## CaBe8Cd7Ge16P32 (I-4), (110) surface plane
r2SCAN results
E_surf: 0.79 J m-2

## perfluoropentacene (C22F14)
r²SCAN+rVV10 results
net magnetization: 0.00 Bohr magnetons per atom

## Hg7Cd8AuTe8S8 (P1)
r²SCAN+rVV10 results
density: 6.72 g/cm^3
formation energy with respect to competing phases: 100 meV atom⁻¹
E_coh: 2.38 eV atom⁻¹
electronic DOS g(EF): 0.20 per eV per atom

## AgZnInTe3 (Cm)
r2SCAN results
compression modulus: 44 GPa

## mercury tungstate (C2/c)
r2SCAN results
net magnetization: 0.00 Bohr magnetons per atom

## Sc5Zr5Ga6 (Amm2)
r2SCAN results
remark: 38% if the elements aren't told apart
percentage area of the main crystallographic form in the equilibrium habit: 19 %

## Fe3Ni3P2 (C2)
r2SCAN results
lowest energy change on exchanging the positions of two dissimilar atoms: 0.04 eV

## Ti3SnO8 (Cmmm), element: O, face: (0 1 0)
r2SCAN results
surface oxygen vacancy formation energy: 3.23 eV

## BaCdTl3 (I4mm)
r2SCAN results
shear modulus: 11 GPa
Young's modulus: 29 GPa

## ScNiAl2 (Cmcm)
r2SCAN results
formation energy per atom: -0.69 eV atom⁻¹

## ScV3O9 (P2_1)
HSE06 results
calculated band gap: 3.08 eV

## B2 VMn, (110) surface plane, nonmagnetic calculation
r2SCAN results
E_surf: 3.52 J m-2